First-principles data

With HSE06 hybrid DFT, we obtain for oxygen vacancy near the a-SiO2/a-InGaZnO4 interface (model 2) (2.3 Å into the amorphous InGaZnO4 from interface 1, at a site bonded to 1 Ga + 1 In + 1 Zn) (remark: one site in one model; one charge is only metastable; the defect moves or rebonds away from this site; not converged with the cell's size; an unsure charge correction; a lower structure may be missing; this method missed its lab check) a thermodynamic transition level ε(+2/+1) relative to the valence band maximum of amorphous InGaZnO4 of 4.73 eV, an E_C − E_t (+2/+1, a-InGaZnO4) of -2.10 eV, a thermodynamic transition level ε(+2/+1) relative to the valence band maximum of amorphous SiO2 of 6.19 eV and an E_C − E_t (+2/+1, a-SiO2) of 1.29 eV. With r2SCAN meta-GGA, we obtain for an O vacancy near the interface of amorphous Al2O3 on amorphous InGaZnO4 (1.2 Å into the amorphous Al2O3 from interface 1) (remark: one site in one model; a metastable level in HSE06; includes a wider rearrangement of the stack; the same calculation in HSE06 missed its lab check) a thermodynamic transition level ε(+1/0) relative to the valence band maximum of amorphous InGaZnO4 of 1.51 eV.